Simulation summary

We ran r2SCAN on Y₃InO₆ [Cmc2₁] and found that its powder SHG coefficient is 0.79 pm/V, its largest second-harmonic generation d coefficient for all-parallel polarisations is 1.34 pm/V and its Miller coefficient is 0.026 pm/V.
When free holes in Ag₂SiS₃ [Cmc2₁] is calculated with r2SCAN + spin-orbit coupling, the Seebeck coefficient (1e+18 cm⁻³ doping, 300 K) is 554 uV/K, the Seebeck coefficient (1e+19 cm⁻³ doping, 300 K) is 356 uV/K, the Seebeck coefficient (1e+20 cm⁻³ doping, 300 K) is 165 uV/K and the Seebeck coefficient (1e+21 cm⁻³ doping, 300 K) is 43 uV/K.
We ran r2SCAN on Ba(ClO₃)₂ [Fdd2] and found that its high-frequency dielectric constant is 2.52, its lattice contribution to the static dielectric constant is 4.02, its refractive index (RI) is 1.59, its birefringence is 0.057, its sub-bandgap reflectance is 0.052 and its αe is 12.3 Å³ per formula unit.
When holes in Pd3Bi2S2 [I213] is calculated with r2SCAN + spin-orbit coupling (remark: The undoped crystal's own electrons and holes change the coefficient by 10 μV/K or more up to 10²¹ per cm³ at 300 K, up to 10²¹ at 600 K and up to 10²¹ at 900 K, and the second set's often at heavier doping and lower temperature too. Those values, of which some even have their sign reversed, hang on the overlap, and on giving electrons and holes the same relaxation time. r2SCAN can close a real gap), the Seebeck coefficient (1e+18 cm⁻³ doping, 300 K) is -2 uV/K, the Seebeck coefficient (1e+19 cm⁻³ doping, 300 K) is -2 uV/K, the Seebeck coefficient (1e+20 cm⁻³ doping, 300 K) is -2 uV/K and the Seebeck coefficient (1e+21 cm⁻³ doping, 300 K) is 0 uV/K.
We ran r2SCAN+U on CaBi₂MnO₆ [R3] (remark: without LO-TO splitting) and found that its highest Γ-point phonon frequency is 660 cm⁻¹.
When free holes in molybdenite (MoS₂) [P6₃/mmc] is calculated with PBEsol on HSE06 bands, the carrier drift mobility in the a direction at 300 K is 500 cm2/V·s and the drift mobility along the c axis at 300 K is 240 cm2/V·s.
When BiIn₂SbO₈ [Cmmm] is calculated with r2SCAN, the high-frequency dielectric constant is 5.13, the lattice contribution to the static dielectric constant is 8.24, the refractive index (RI) is 2.27, the birefringence is 0.192, the sub-bandgap reflectance is 0.150 and the αe is 21.3 Å³ per formula unit.
When conduction electrons in LuSF [R3̄m] is calculated with r2SCAN + spin-orbit coupling, the Seebeck coefficient (1e+18 cm⁻³ doping, 900 K) is -681 uV/K, the Seebeck coefficient (1e+19 cm⁻³ doping, 900 K) is -483 uV/K, the Seebeck coefficient (1e+20 cm⁻³ doping, 900 K) is -288 uV/K and the Seebeck coefficient (1e+21 cm⁻³ doping, 900 K) is -119 uV/K.
When free holes in CsS₃ [P1̄] is calculated with r2SCAN + spin-orbit coupling, the Seebeck coefficient (1e+18 cm⁻³ doping, 900 K) is 726 uV/K, the Seebeck coefficient (1e+19 cm⁻³ doping, 900 K) is 528 uV/K, the Seebeck coefficient (1e+20 cm⁻³ doping, 900 K) is 329 uV/K and the Seebeck coefficient (1e+21 cm⁻³ doping, 900 K) is 134 uV/K.
We ran r2SCAN on Mn4RhS8 [C2/m] (at 600 K) and found that its cubic-to-harmonic force ratio in percent at classical thermal displacements is 25, its 100 × τ_4ph⁻¹/τ_total⁻¹ for heat-carrying modes is 8 and its percentage of κ_lat carried by phonon coherences is 11.
When Rb₂PdI₂Br₄ [I4/mmm] is calculated with r2SCAN+rVV10, the root-mean-square displacement of Rb along one axis at 298 K is 0.222 Å, the root-mean-square displacement of Pd along one axis at 298 K is 0.140 Å, the root-mean-square displacement of I along one axis at 298 K is 0.170 Å and the root-mean-square displacement of Br along one axis at 298 K is 0.184 Å.
When Nd₂MgIrO₆ [P2₁/c] is calculated with r2SCAN, the largest phonon frequency in the Brillouin zone is 693 cm⁻¹, the phonon band center is 334 cm⁻¹, the θD (from mean phonon frequency) is 640 K, the width of the largest phonon bandgap is 36 cm⁻¹, the zero-point energy is 62.0 meV per atom and the constant-volume specific heat capacity at 298 K is 0.327 J/g·K.
When CaB₂C₂ [I4/mcm] is calculated with r2SCAN, the mean on-site interatomic force constant (IFC) for Ca is 113 N/m, the mean on-site interatomic force constant (IFC) for B is 410 N/m and the mean on-site interatomic force constant (IFC) for C is 425 N/m.
We ran r2SCAN on Al₂SeO₆ [Pnnm] (remark: without LO-TO splitting) and found that its highest Γ-point phonon frequency is 842 cm⁻¹.
We ran r2SCAN on MgZn₂Se₃ [Cc] and found that its frequency of the highest polar LO mode is 316 cm⁻¹.
When monoclinic Cu2GeS3 [Cc] is calculated with r2SCAN + spin-orbit coupling (remark: The undoped crystal's own electrons and holes change the coefficient by 10 μV/K or more up to 10¹⁹ per cm³ at 600 K and up to 10¹⁹ at 900 K, and the second set's often at heavier doping and lower temperature too. Those values, of which some even have their sign reversed, hang on the gap, and on giving electrons and holes the same relaxation time. r2SCAN usually makes a gap too narrow. HSE06 gives these bands a gap of 1.20 eV), the undoped Seebeck coefficient α at 300 K (scattering rate ∝ DOS) is -690 uV/K, the undoped Seebeck coefficient α at 600 K (scattering rate ∝ DOS) is -330 uV/K and the undoped Seebeck coefficient α at 900 K (scattering rate ∝ DOS) is -218 uV/K.
When CoAlCr₄S₈ [F4̄3m] is calculated with r2SCAN (remark: without LO-TO splitting), the highest Γ-point phonon frequency is 423 cm⁻¹.
When Ba₃Si₄P₆ [P2₁/m] is calculated with HSE06 + spin-orbit coupling, the intrinsic carrier density at 600 K is 1.1e+15 cm^-3 and the intrinsic carrier density at 900 K is 8.3e+16 cm^-3.
When Cu₂O₃ [Fdd2] is calculated with r2SCAN, the total (electronic + ionic) dielectric constant is 16.
We ran r2SCAN on the 4f core orbital of tantalum in tetragonal tungsten bronze Ba₃Ta₅O₁₅ (reference: tantalum, in space group 229) and found that its core-electron binding energy (CEBE) measured from the Fermi level is 25.21 eV, its core-level shift (CLS) is 3.61 eV, its initial-state shift is 3.44 eV and its BE shift due to core-hole screening is 0.18 eV.
We ran r2SCAN+rVV10 on C₈H₂₀Cu₃N₂O₁₄P₄ [P1̄] and found that its phonon free energy Fph(50 K) is 191 meV per atom, its phonon free energy Fph(100 K) is 190 meV per atom, its phonon free energy Fph(200 K) is 185 meV per atom, its phonon free energy Fph(298 K) is 176 meV per atom, its phonon free energy Fph(600 K) is 126 meV per atom and its phonon free energy Fph(1000 K) is 22 meV per atom.
We ran r2SCAN on LaIr₂B₂C [I4/mmm] and found that its mean on-site interatomic force constant (IFC) for La is 118 N/m, its mean on-site interatomic force constant (IFC) for Ir is 244 N/m, its mean on-site interatomic force constant (IFC) for B is 208 N/m and its mean on-site interatomic force constant (IFC) for C is 313 N/m.
We ran r2SCAN+U on delafossite CuCoO₂ (at T = 600 K) and found that its frequency ω at which the normalized cumulative κL reaches 50% is 152 cm⁻¹ and its frequency ω at which the normalized cumulative κL reaches 90% is 304 cm⁻¹.
When La₃AgSiSe₇ [P6₃] (at T = 600 K) is calculated with r2SCAN, the cubic-to-harmonic force ratio in percent at classical thermal displacements is 26, the 100 × τ_4ph⁻¹/τ_total⁻¹ for heat-carrying modes is 11 and the percentage of κ_lat carried by phonon coherences is 27.